DFT results

Within vdW-DF3-opt2, a (10-10) slab of hexagonal SnCuCa (P-62m) (6.4 Å film) is found to have a vacuum work function of 3.20 eV.